DFT results

r2SCAN+rVV10 predicts that a (100)-oriented NiCoHfSi₂ surface (space group P4/nmm) (7.4 Å thick) has a DOS within ~0.2 eV of EF of 0.701 states/eV per atom.

revPBE predicts that the (001) surface of FeSi-type OsSi (space group P213) (7.1 Å film) has a workfunction of 4.7 eV.